First-principles data

| Crystal | Symmetry | Functional | Volume per atom [A^3/atom] |
|---|---|---|---|
| tetragonal Hf2MnPt9 | P4/mmm | r2SCAN | 15.7 |
| orthorhombic Zr4RuCu | Cmmm | r2SCAN | 19.2 |
| Sr3Ca4Sn3N2 | Cmmm | r2SCAN | 26.4 |
| monoclinic Re4Si7 | Cm | r2SCAN | 13.7 |